Formula & Case & Functional & Remark & Reactive adsorption energy from the gas (negative if exothermic) [eV] \\
\hline
O₃ adsorbed on GaAs(100)-(2×2), ending in As dimers with one H each & coverage 0.78 per nm², reacted: split into O2 (on As and Ga) and O (on As and Ga), 1 O-O bond opened & r2SCAN+rVV10 & not checked against measurements; other products may be lower & -4.66 \\
ZrCp(NMe2)3 adsorbed on Si0.5Ge0.5(100), with OH on each dimer's Si and H on its Ge, on alternate sides of the row & coverage 0.82 per nm², reacted: ZrC11H24N3 (with H from the surface, on O) & r2SCAN+rVV10 & not checked against measurements; one random arrangement of the alloy; other products may be lower & -2.28 \\
B2H6 adsorbed on hydroxylated wurtzite ZnO(0001), with 5.6 bridging OH per nm² & coverage 0.92 per nm², reacted: 1 of its B on 1 O, 1 of its H on 1 Zn, rearranged, and in the adsorbate 1 B-H bond opened, and in the surface 4 Zn-O bonds opened & rev-vdW-DF2//r2SCAN+rVV10 & not checked against measurements; the slab has an unscreened polarization field; other products may be lower & -1.48 \\
TaCl₅ on the clean rutile TiO₂(110) surface & coverage 0.87 per nm², reacted: split into TaCl4 (on O and Ti) and Cl (on Ti), 1 Ta-Cl bond opened & ωB97M-V//r2SCAN+rVV10 & not checked against measurements; depends on the slab's thickness; other products may be lower & -2.82 \\
GaEt3 adsorbed on Ge(100)-(2×1), with one OH and one H on each dimer, and every OH on the same side of the row & coverage 0.78 per nm², reacted: split into GaC4H11O (with OH from the surface, on O) and C2H5 (on Ge), 1 Ga-C bond opened & rev-vdW-DF2//r2SCAN+rVV10 & not checked against measurements; other products may be lower & -1.68 \\
XeF2 adsorbed on bare hexagonal La2O3(0001) & coverage 0.83 per nm², reacted: split into Xe (on La) and 2 × F (on La), 2 Xe-F bonds opened & r2SCAN+rVV10 & not checked against measurements; other products may be lower & -4.43 \\
InMe3 adsorbed on GaN(0001), with H on three in four of the top Ga atoms & coverage 0.95 per nm², reacted: split into InCH3 (on Ga), CH3 (on Ga) and CH4 (with H from the surface, unbound), 2 In-C bonds opened & ωB97M-V//r2SCAN+rVV10 & not checked against measurements; the slab has an unscreened polarization field; other products may be lower & -2.96 \\
B₂H₆* on bixbyite Y₂O₃(111) fluorinated with 3.1 bridging F per nm² & coverage 0.52 per nm², reacted: 1 of its B on 1 O and 1 Y, 1 of its B on 1 Y, 2 of its H on 1 Y, rearranged, and in the adsorbate 1 B-H bond opened & ωB97M-V//r2SCAN+rVV10 & not checked against measurements; other products may be lower & -1.95 \\
trimethylindium (TMI) on pristine TiC(100) & coverage 0.82 per nm², reacted: split into InC2H6 (on C) and CH3 (on C and Ti), 1 In-C bond opened & rev-vdW-DF2 & the same calculation in r2SCAN+rVV10 missed its lab check; other products may be lower & -1.70 \\
ZrCp(NMe2)3 adsorbed on bare TiN(111), ending in Ti & coverage 0.68 per nm², reacted: split into ZrC11H21N3 (on Ti) and 2 × H (on Ti), 3 C-H bonds opened and 1 Zr-H bond formed & r2SCAN+rVV10 & this method missed its lab check; the slab's magnetism is unchecked; the slab's magnetism is probably much exaggerated; other products may be lower & -7.49 \\
HfCp(NMe2)3 adsorbed on hydroxylated monoclinic HfO2(001), with 7.6 bridging OH per nm² & coverage 0.95 per nm², reacted: HfC11H24N3 (with H from the surface, on Hf and O) & rev-vdW-DF2//r2SCAN+rVV10 & not checked against measurements; other products may be lower & -1.38 \\
WCl5 adsorbed on bare AlN(10-10) & coverage 1.08 per nm², reacted: split into WCl4 (on Al and N) and Cl (on Al), 1 W-Cl bond opened & rev-vdW-DF2//r2SCAN+rVV10 & not checked against measurements; other products may be lower & -5.92 \\
SiH₃(NiPr₂) on rutile SnO₂(110) with a fluorinated surface of 4.7 terminal and 4.7 bridging F per nm² & coverage 0.78 per nm², reacted: its Si on 2 F, rearranged, and in the adsorbate 1 Si-H bond opened and 1 N-H bond formed & rev-vdW-DF2//r2SCAN+rVV10 & not checked against measurements; electrons probably enter the slab's conduction band, so it's sensitive to the cell and method; depends on the slab's thickness; other products may be lower & -3.76 \\
GaMe3 adsorbed on Si(100)-(2×1), with one Br on each dimer atom & coverage 0.85 per nm², reacted: split into GaC2H6Br (with Br from the surface, unbound) and CH3 (on Si), 1 Ga-C bond opened & r2SCAN+rVV10 & not checked against measurements; other products may be lower & -1.36 \\
O₃ adsorbed on β-Si₃N₄(0001) bearing 6.0 Si–H bonds and 6.0 NH groups per nm² & coverage 0.67 per nm², reacted: split into OH (with H from the surface, on Si), O (on Si) and O (on N), 2 O-O bonds opened & RPBE-D3//r2SCAN+rVV10 & not checked against measurements; other products may be lower & -3.82 \\
HNMe2 adsorbed on α-quartz SiO2(10-10) with 7.6 vicinal silanols per nm² & coverage 0.76 per nm², reacted: C2H8N (with H from the surface, unbound) & r2SCAN+rVV10 & this method missed its lab check; other products may be lower & -1.03 \\